DFT results

crystal; symmetry; case; method; remark; result
MgZnCl4; C2/m; Ga substituting for Zn, 16.7% Ga; PBE+D3(BJ); -; "net spin magnetisation per cell 1 μB; maximum atom-resolved spin moment 0.413 μB"
MgZnSiO4; Imma; neutral Si vacancy, 28-atom cell; r²SCAN; -; "net spin magnetisation per cell 4 μB; maximum atom-resolved spin moment 0.416 μB"
alpha-Si3N4; P31c; Fe substituting for Si (site 1 of 2), 1 in 12; PBEsol; -; "net spin magnetisation per cell 4 μB; maximum atom-resolved spin moment 3.250 μB"
trigonal GaAl₂PAs₂; P3m1, no. 156; neutral arsenic vacancy (VAs) (next to 3 Al and 1 Ga), simulation box of 24 atoms; r²SCAN; doubtful: the moment doesn't fit the electron count, so bands are partly filled on this k-mesh; "net spin magnetisation per cell 0.889 μB; maximum atom-resolved spin moment 0.060 μB"
Ta3VO10; Amm2; N substituting for O (site 2 of 6), 5% N; PBE; -; "net spin magnetisation per cell 1 μB; maximum atom-resolved spin moment 0.673 μB"
trigonal Cu₂InGaO₄; P3̄m1, no. 164; mercury on the gallium site (HgGa), substitution level 1/4; PBE; doubtful; net spin magnetisation per cell 0.999 μB
rock-salt CaTe; Fm3̄m, no. 225; neutral copper interstitial (Cuᵢ), simulation box of 32 atoms; WC; doubtful; "net spin magnetisation per cell 0.344 μB; maximum atom-resolved spin moment 0.012 μB"
trigonal Ga₄TeSe₃; P3m1, no. 156; chlorine on the selenium site (ClSe) (site 2 of 3), substitution level 1/12; RPBE+D3; doubtful; "net spin magnetisation per cell 0.111 μB; maximum atom-resolved spin moment 0.007 μB"